DFT results

3-fold coordinated VO with neighboring Ti and Sc in HfO2 for Δμ(O) = −1 eV by VASP (PBEsol, Makov-Payne) => first-electron trap depth 1.17 eV, optical detrapping energy of the first captured electron 2.08 eV, effective U 0.460 eV, binding energy Eb 1.42 eV
fourfold-coordinated vacancy in ZrO2 at Δμ(O) = −3 eV by hybrid DFT (HSE06) => first-electron trap depth 2.06 eV, structural relaxation energy associated with the first electron 1.18 eV, optical detrapping energy of the first captured electron 3.24 eV, effective U 0.373 eV, binding energy Eb 0.000 eV